DFT (PBEsol) run on NaCl-type BiNp (remark: doubtful: the cell is unstable against strain in DFT) finished: elastic constant C11 = 168.3 GPa, elastic constant C12 = 8.28 GPa, elastic constant C44 = -11.46 GPa
DFT-LDA run on Sc2Ge2O7 (C2/m, no. 12), under an applied pressure of 9 GPa finished: volume = 11.4 Å³ per atom
r2SCAN meta-GGA run on Mg4CsSbAs2 (P4/mmm, no. 123), +1% (100) biaxial strain finished: hole mass (harmonic mean over directions) = 1.171 m_e, energy relative to the unstrained cell = 1.091 meV/atom, mean in-plane stress, positive in tension = 0.626 GPa
rev-vdW-DF2 run on W3VS3Se5 (P3m1, no. 156) finished: volume = 19.3 Å³ per atom